First-principles data

W2IrPt in I4/mmm
functional: r2SCAN meta-GGA
ΔEf: -0.24 eV per atom

Nb1 Pt3 in P4/mmm, No. 123
functional: r2SCAN meta-GGA
basal-plane resistivity due to electron-phonon scattering at 300 K: 9.468 μΩ·cm
phonon resistivity ρph parallel to c at T = 300 K: 27.91 μΩ·cm
λe-ph: 0.550
300 K electron mean free path: 6.154 nm

Ga1 In3 S1 Se3 in Cm, No. 8, at 6 GPa
functional: PBEsol+D3(BJ)
volume: 23.4 Å³ per atom

Br6 K2 Th1 in P3̄1m, No. 162, +1% uniaxial strain along [11-20]
functional: r2SCAN+D3(BJ)
elastic strain energy: 0.163 meV per atom
uniaxial stress (+ tensile, − compressive): 0.134 GPa

Au2 Mg1 Sc1 in Fm3̄m, No. 225
functional: DFT-LDA
ΔEf: -0.83 eV per atom

Cd2HgS2Te in P3m1
functional: DFT (PBEsol)
volume: 27.8 Å³ per atom

chalcopyrite CdSiAs₂ in I4̄2d, No. 122, +2% biaxial strain in the (100) plane, other dimensions held
functional: r2SCAN meta-GGA
elastic strain energy: 8.659 meV per atom
direction-averaged in-plane stress σip (positive for tension): 2.767 GPa

Cs1 Li1 O4 Se1 in F4̄3m, No. 216
functional: HSE06 hybrid DFT
computed lowest direct band-gap energy E_dir: 6.142 eV

Ba2CuO2F in R-3m, +2% biaxial strain in the (0001) plane
functional: DFT (PBEsol)
lowest optical-branch frequency at the BZ center (negative for an imaginary mode): 48.62 1/cm
average high-frequency dielectric constant: 3.744
long-wavelength refractive index n∞ averaged over polarisation directions: 1.935
refractive index difference ne − no: -0.124

Pt1 Ru1 Sc2 in P4/mmm, No. 123, +2% biaxial strain in the (100) plane
functional: HSE06 hybrid DFT
remark: doubtful
mean density of states in a window of roughly ±0.2 eV centred on EF: 0.180 states/eV per atom
mean Fermi speed: 6.801 10⁵ m/s

Si1 Sn1 Zr4 in I422, No. 97
functional: DFT-LDA
mean density of states in a window of roughly ±0.2 eV centred on EF: 0.526 states/eV per atom

Ag1 S1 Se1 Y1 in R3̄m, No. 166
functional: r2SCAN meta-GGA
volume: 23.3 Å³ per atom

Nb1 O6 Ta2 W1 in R3, No. 146
functional: HSE06 hybrid DFT
volume: 11.2 Å³ per atom

Cl1 Cs2 Hg1 in Cmcm, No. 63
functional: DFT (PBEsol)
remark: doubtful
mean density of states in a window of roughly ±0.2 eV centred on EF: 0.445 states/eV per atom

Ag5 Cr1 in Cmmm, No. 65
functional: MS0
mean density of states in a window of roughly ±0.4 eV centred on EF: 0.285 states/eV per atom
largest local magnetic moment (spin contribution): 3.956 μB

C3 In2 N6 in C2/m, No. 12, -3% uniaxial strain along [100]
functional: HSE06 hybrid DFT
computed lowest direct band-gap energy E_dir: 3.087 eV

stannite-type Cu₂CdSnTe₄
functional: evGW@r2SCAN
computed electronic band gap: 0.29 eV

S2 Se1 Sn7 Te4 in R3m, No. 160, on the lattice of Ge7S2SeTe4
functional: r2SCAN meta-GGA
mean distance to the closest neighbouring atom: 2.912 angstrom
average first-shell bond length around the Sn site: 2.932 angstrom

P1 Sc2 in P4/nmm, No. 129
functional: BEEF-vdW
volume: 18.5 Å³ per atom

Au1 Cu1 In2 in Amm2, No. 38
functional: WC
remark: doubtful
mean Fermi speed: 10.12 10⁵ m/s

Ag1 Ti1 Zr1 in I4mm, No. 107, +2% uniaxial strain along [100]
functional: PET-OMat-S (machine-learned potential)
remark: without LO-TO splitting
ω_max(Γ): 247 1/cm

Ca1 Cd1 Ni2 in R3̄m, No. 166
functional: PBEsol+DMFT
largest local d moment surviving at long times in the paramagnet: 0.086 μB
maximum instantaneous local moment of a d shell: 0.903 μB
quasiparticle mass enhancement: 1.371

Ni1 Rh2 Zn3 in P4/mmm, No. 123, on the lattice of NiAu2Zn3
functional: WC
mean density of states in a window of roughly ±0.2 eV centred on EF: 0.609 states/eV per atom

Al3 As3 Ga1 Sb1 in Amm2, No. 38
functional: LAK
volume: 25.4 Å³ per atom

MgTiN2 in R-3m, +1% biaxial strain in the (0001) plane
functional: HSE06 hybrid DFT
volume: 9.8 Å³ per atom

Ba6 Cd2 In3 Na1 in Immm, No. 71, +2% biaxial strain in the (010) plane, other dimensions held
functional: DFT (PBEsol)
remark: without LO-TO splitting
ω_max(Γ): 124 1/cm

Cu6 Ga1 Zn1 in P6̄m2, No. 187
functional: DFT (PBEsol)
ΔEf: -0.10 eV per atom

Cu3VSe3Te in R3m
functional: HSE06 hybrid DFT
computed electronic band gap: 1.53 eV

H1 S2 Sb1 in C2/m, No. 12, +2.4% biaxial strain in the (010) plane
functional: rVV10
elastic strain energy: 2.989 meV per atom
direction-averaged in-plane stress σip (positive for tension): 0.848 GPa

C1 Hg1 P2 in P2₁/c, No. 14
functional: r2SCAN+rVV10
volume: 22.6 Å³ per atom

ScZrRuPt in F-43m, +2% biaxial strain in the (001) plane, other dimensions held
functional: SOGGA
mean density of states in a window of roughly ±0.2 eV centred on EF: 0.732 states/eV per atom
mean Fermi speed: 4.429 10⁵ m/s
elastic strain energy: 13.70 meV per atom
direction-averaged in-plane stress σip (positive for tension): 6.355 GPa

O4 Sc1 Y1 in Cm, No. 8
functional: PET-OMat-S+D3(BJ) (machine-learned potential)
lowest optical-branch frequency at the BZ center (negative for an imaginary mode): 163.8 1/cm
lattice thermal conductivity (κxx + κyy + κzz)/3 at 300 K: 11.69 W/(m·K)
isotropic average of the lattice thermal conductivity tensor at 300 K in the absence of isotopic disorder: 11.70 W/(m·K)